Computed values

Formula & Case & Method & Remark & Result \\
\hline
Hf on the Si site near the interface of HfO2 on Si(001) & 0.4 Å into the amorphous HfO2 from interface 2, the lower (001) face of Si against HfO2, at a site bonded to 2 O + 2 Si & HSE & one site in one model; includes a wider rearrangement of the stack; not converged with the cell's size; this method missed its lab check & effective correlation energy U_eff at charge state +1 0.43 eV \\
O_i near the SiO2/4H-SiC(1-100) interface & 0.1 Å into the amorphous SiO2 from interface 2, bonded to 3 Si at charge +2, bonded to 2 Si at charge -2 & TASK & one site in one model; includes a wider rearrangement of the stack; its rebonding leaves an atom further out short of a bond; the defect moves or rebonds away from this site; the same calculation in HSE06 missed its lab check & effective correlation energy U_eff at charge state 0 1.54 eV \\
P vacancy point defect near the junction of GaAs(001) and In0.5Ga0.5P lattice-coherent with it in the plane & 6.3 Å into the In0.5Ga0.5P from interface 1, at a site bonded to 2 Ga + 2 In & TASK & one site in one model; the same calculation in HSE06 missed its lab check & effective correlation energy U_eff at charge state 0 0.06 eV; effective correlation energy U_eff at charge state -1 0.54 eV \\
an O vacancy near the interface of Al2O3/SiO2 on Si(001) & 1.4 Å into the amorphous SiO2 from interface 4, the lower (001) face of Si against SiO2, at a site bonded to 2 Si & HSE & one site in one model; this method missed its lab check & effective correlation energy U_eff at charge state 0 2.07 eV \\
Al vacancy near the SiO2/polar-Al0.25Ga0.75N interfaces & 1.4 Å into the Al0.25Ga0.75N from interface 2, the N face, (000-1), of Al0.25Ga0.75N against SiO2, at a site bonded to 4 N & r²SCAN & one site in one model; the defect moves or rebonds away from this site; includes a wider rearrangement of the stack; not converged with the cell's size; the same calculation in HSE06 missed its lab check & effective correlation energy U_eff at charge state +2 0.14 eV; effective correlation energy U_eff at charge state +1 0.92 eV \\
near-interfacial V_O in an amorphous HfO2/Al2O3 bilayer, both layers amorphous & 4.1 Å into the amorphous HfO2 from interface 1, at a site bonded to 3 Hf & r²SCAN & one site in one model; the same calculation in HSE06 missed its lab check & effective correlation energy U_eff at charge state 0 1.33 eV; effective correlation energy U_eff at charge state -1 0.20 eV \\
a Si vacancy near the interface of Al2O3 on Si(001) & 4.6 Å into the Si from interface 2, the lower (001) face of Si against Al2O3, at a site bonded to 4 Si & HISS & one site in one model; the same calculation in HSE06 missed its lab check & effective correlation energy U_eff at charge state +1 0.49 eV \\
N on O's site in amorphous InGaZnO4 (cooled at 270 K/ps) & at an O site originally bonded to Ga at 1.87 Å, Ga at 1.92 Å, In at 2.18 Å, Zn at 2.22 Å & HSE06 (relaxed in HSE06) & a learned potential made the glass; not checked against measurements, and a related check on crystals missed; one site in one model; may include the glass's own relaxation; includes a lasting rearrangement of the glass & defect correlation energy U_eff -0.39 eV \\
N on Si's site near the interface of pseudomorphic Si0.75Ge0.25 on Si(001) & 7.9 Å into the Si0.75Ge0.25 from interface 1, at a site bonded to 1 Ge + 3 Si & HISS & one site in one model; the same calculation in HSE06 missed its lab check & effective correlation energy U_eff at charge state 0 0.65 eV \\
Zn on Hf's site near the interface of amorphous HfO2 on amorphous InGa3Zn2O8 & 0.9 Å into the amorphous HfO2 from interface 2, at a site bonded to 6 O & r²SCAN & one site in one model; includes a wider rearrangement of the stack; involves a charge at which the stack's own anions bond to each other; not converged with the cell's size; the same calculation in HSE06 missed its lab check & effective correlation energy U_eff at charge state +1 -0.72 eV; effective correlation energy U_eff at charge state 0 1.41 eV \\
oxygen interstitial near the heterointerface of an amorphous Al2O3 film on amorphous InGa3Zn2O8 & 4.4 Å into the amorphous InGa3Zn2O8 from interface 1, bonded to 1 In + 2 O at charge +2, bonded to 1 Ga + 1 In + 1 Zn at charge -2 & HSE & one site in one model; the defect moves or rebonds away from this site; its depth differs with its charge; this method missed its lab check & effective correlation energy U_eff at charge state 0 0.84 eV; effective correlation energy U_eff at charge state -1 -0.82 eV \\
an O vacancy near the interface of HfO2/SiO2 on Si(110) & 0.2 Å into the amorphous SiO2 from interface 1, the upper (110) face of Si against SiO2, at a site bonded to 2 Si & HSE & one site in one model; not converged with the cell's size; this method missed its lab check & effective correlation energy U_eff at charge state +1 -2.65 eV; effective correlation energy U_eff at charge state -1 -1.74 eV \\
interstitial H near the interface of GeO2 on Ge(001) & 0.3 Å into the amorphous GeO2 from interface 2, bonded to 1 O at charge +1, bonded to 1 O at charge -1 & TASK & one site in one model; includes a wider rearrangement of the stack; the H stays a proton, with its electrons on the stack's own atoms; the same calculation in HSE06 missed its lab check & effective correlation energy U_eff at charge state 0 -0.20 eV \\
Zn substituting for Hf near the a-HfO2/a-In3GaZn2O8 interface & 0.1 Å into the amorphous In3GaZn2O8 from interface 1, at a site bonded to 6 O & TASK & one site in one model; involves a charge at which the stack's own anions bond to each other; the same calculation in HSE06 missed its lab check & effective correlation energy U_eff at charge state -1 -0.45 eV \\
H_i near the a-SiO2/1L-MoS2 interface & 0.4 Å into the monolayer MoS2 from interface 2, bonded to 1 O at charge +1, bonded to 1 S at charge -1 & HISS & one site in one model; includes a wider rearrangement of the stack; the same calculation in HSE06 missed its lab check & effective correlation energy U_eff at charge state 0 -0.14 eV \\
germanium vacancy close to the Ge(001)/HfO2 interface & 0.5 Å into the Ge from interface 1, the upper (001) face of Ge against HfO2, at a site bonded to 2 Ge + 2 O & HISS & one site in one model; includes a wider rearrangement of the stack; not converged with the cell's size; the same calculation in HSE06 missed its lab check & effective correlation energy U_eff at charge state -1 0.99 eV; effective correlation energy U_eff at charge state -2 -0.78 eV; effective correlation energy U_eff at charge state -3 0.20 eV \\